Calculated properties

- monoclinic NbTaTiC₃ (Pm): PBEsol E_f -0.78 eV per atom
- trigonal CdSn₂Se₃ (P3̄m1), lattice parameters set to Sn₂GeSe₃ values: PBE calculated bandgap 0.00 eV
- RuSi (P213), on the lattice of FeSi: PBE frequency of the lowest Γ-point optical mode (negative values denote imaginary frequencies) 197.6 cm⁻¹
- trigonal SnCuAg₂ (P3m1), at 10 gigapascals: r2SCAN D(E) averaged from about 0.2 eV below to about 0.2 eV above EF 0.278 states/eV per atom
- InNbO4 (Cmmm): r2SCAN E_f -2.46 eV per atom
- monoclinic Mn₃CrTe₄ (C2/m): r2SCAN calculated bandgap 0.00 eV
- 2H-SiGe: PBEsol (remark: doubtful: it includes the strain energy of another functional's geometry) energy relative to the Pm phase 2.91 meV per atom
- monoclinic Ru₄Ni₃ (C2/m): WC D(E) averaged from about 0.2 eV below to about 0.2 eV above EF 1.135 states/eV per atom
- hexagonal GeO₂ (P6₂22), lattice parameters set to TiO₂ values: r2SCAN+D3(BJ) (remark: without LO-TO splitting) highest optical phonon frequency at Γ 860 cm⁻¹; vs experimental value: unstrained GeO2 (rutile, P42/mnm): highest zone-centre phonon 870 cm⁻¹ (single crystal, B2g, Raman)
- triclinic PtPdSe₄O₁₀ (P1̄): LDA calculated direct gap Eg,dir 0.429 eV
- cubic FeCo (Pm3̄m): r2SCAN D(E) averaged from about 0.2 eV below to about 0.2 eV above EF 0.339 states/eV per atom, average Fermi velocity 6.090 10⁵ m/s, spin polarization near EF -17.14 %, G_VRH 116.7 GPa, Hill Young's modulus EH 292.3 GPa, C11 306.8 GPa
- orthorhombic NiPtCoFe (Pmmm): PBE compression modulus 206 GPa
- SrHfH6 (R-3m): PET-OMat-S (machine-learned potential) volume 8.5 Å³ per atom
- cubic SnMnAg₂ (Fm3̄m): PBEsol calculated bandgap 0.00 eV
- SrAgSeCl (P4/nmm): PET-MAD-S 1.6 (machine-learned potential) E_f -1.65 eV per atom
- ε-Fe2N-type W₂C, -2.25% biaxial strain parallel to (0001): PET-OMAD-S (machine-learned potential) volume 12.2 Å³ per atom